Simulation summary

Compound & System & Method & Remark & Absolute IR intensity A per cell (E-field perpendicular to the surface) [km/mol] \\
\hline
(101)-oriented alpha-cristobalite SiO$_2$ with 4.9 Q3 Si-OH surface sites per nm² & band of the bend of OH bonded to Si (the lower in wavenumber of 2 such; 2 modes per cell) at the reacting site after the step O-HfCl3* + N2H4 → O-HfCl2(NHNH2)* + HCl (earlier: HfCl4 binds at O-H and loses Cl as HCl), cell covering 1.6 square nanometres & r²SCAN+rVV10 & not checked against measurements; the product may have lower forms; less sure, as it couples to atoms that were held & 67 \\
silicon (001) (clean, 2x1 reconstruction) & band of the Si-Si stretch of SiH3 bonded to Si (one mode per cell) at the reacting site after the step Si2H6(g) → Si2H5* + H* (at neighbouring atoms of two dimers in one row (bare Si and bare Ge)), cell covering 2.4 square nanometres & r²SCAN+rVV10 & not checked against measurements; this method's intensities are noisy on Si and Ge, and weak ones by twofold or more; the product may have lower forms & 0.5 \\